- interstitial O near the interface of SiO2 on 4H-SiC(11-20), 1.0 Å into the amorphous SiO2 from interface 2, bonded to 2 Si at charge +2, bonded to 2 Si at charge -2: HISS (remark: one site in one model; includes a wider rearrangement of the stack; the defect moves or rebonds away from this site; its depth differs with its charge; the same calculation in HSE06 missed its lab check) E<sub>t</sub> − E<sub>v</sub> (+2/+1), 4H-SiC 2.24 eV, E<sub>t</sub> − E<sub>v</sub> (+1/0), 4H-SiC 2.25 eV